## InSSc<sub>2</sub> (11-20) (space group R-3m), 7.1 Å film
DFT-HSE06 results
DOS near E<sub>F</sub> (about ±0.2 eV): 0.504 states/eV per atom